La$_{3}$Ni$_{26}$ intermetallic (P$\bar{3}$m1), (01$\bar{1}$1) face by r2SCAN → work function 3.6 eV
TaO2(NO3) (P-421m) by r2SCAN+rVV10 → formation energy -1.6 eV per atom